| Formula | Space group | Functional | Result |
|---|---|---|---|
| hexagonal PaFeCoH6 | No. 187 | r²SCAN | unsigned on-site spin magnetic moment (Pa, w/ SOC) 0.50 Bohr magnetons; unsigned on-site spin magnetic moment (Fe, w/ SOC) 1.69 Bohr magnetons; unsigned on-site spin magnetic moment (Co, w/ SOC) 0.34 Bohr magnetons; net spin moment with SOC 1.41 μB per formula unit |
| Ti4RuBi2 | I4/mcm | r²SCAN | Ti 3d projected DOS at the Fermi level (states/eV per Ti atom) 0.66; Ru 4d projected DOS at the Fermi level (states/eV per Ru atom) 0.26; Bi 6s projected DOS at the Fermi level (states/eV per Bi atom) 0.004; Bi 6p projected DOS at the Fermi level (states/eV per Bi atom) 0.083 |
| monoclinic Fr4RhO4 | No. 12 | r²SCAN+rVV10 | closest Rh–O contact distance 1.91 angstrom; closest Fr–O contact distance 2.96 angstrom |
| monoclinic SrAg2TeO6 | No. 14 | r²SCAN | atomic volume 13.6 Å^3/atom |